[PBEsol ΔSCF on r2SCAN+rVV10 geometries] α-cristobalite SiO2(101) with 2.4 OSiMe3 and 2.4 OH per nm², O atom (in a molecule with no bond to the surface; bonded to H and C; accepting an H bond from O, donating an H bond to O) of intact adsorbed EtOH, coverage 0.61 per nm² (remark: its lab check passed, but had no case like this; one of several forms of this termination): core-level O 1s binding energy (from the vacuum level of the adsorbate-free surface, calibrated to one measured line) = 537.57 eV, core-level O 1s binding-energy shift (relative to the substrate's own line) = 0.34 eV